DFT results

With DFT-r2SCAN, we obtain for a Si(Ga)-Fᵢ pair in wurtzite GaN in P6₃mc, no. 186 (energetically preferred configuration in each charge state) (remark: not checked against measurements) an Ω_rel at q = 0 of 2.4 Å^3, a strain derivative of the formation energy in charge state 0 under tensile biaxial strain in the (001) plane of -44 meV/%, a minimum ∂E_form/∂ε over orientations, uniaxial tension along [100] with lateral relaxation, charge state 0 of -20 meV/% and a rate of change of the formation energy with uniaxial-stress tensile strain along [100], q = 0, highest value over orientations of -12 meV/%.

Calculations on the Zrᵢ defect in diamond cubic Si in Fd3̄m, no. 227 (energetically preferred configuration in each charge state) with DFT-r2SCAN (remark: the spin is unsure) yield a relaxation volume in charge state +2 with the Fermi level at the valence band maximum of 18.3 Å^3, a relaxation volume for q = +2, EF at the CBM of 12.6 Å^3, a linear strain dependence of the formation energy under in-plane biaxial tension on (001), defect charge +2, Fermi level pinned at the valence band edge of -140 meV/%, a strain derivative of the defect formation energy for uniaxial stress along [110] (tensile strain positive), charge state +2, EF at the VBM, minimum over defect orientations of -71 meV/% and a max. dE_f/dε over orientations (uniaxial stress ∥ [110], tensile ε > 0, q = +2, EF = E_VBM) of -61 meV/%.

With DD-r²SCAN, we obtain for a N(O)-Cuᵢ pair in m-HfO₂ (energetically preferred configuration in each charge state) (remark: not checked against measurements) a relaxation volume in charge state +2 with the Fermi level at the valence band maximum of 6.6 Å^3, a relaxation volume for q = +2, EF at the CBM of 9.1 Å^3, a linear strain dependence of the formation energy under in-plane biaxial tension on (001), defect charge +2, Fermi level pinned at the valence band edge of -170 meV/% and a formation energy change per unit tensile strain under [100] uniaxial stress, q = +2, EF at the valence band maximum of -54 meV/%.

With DFT-PBEsol, we obtain for the Crᵢ defect in 3C-SiC (at the global minimum of its migration energy profile) (remark: not checked against measurements) a relaxation volume in charge state +1 with the Fermi level at the valence band maximum of 11.7 Å^3 and a relaxation volume for q = +1, EF at the CBM of 11.0 Å^3.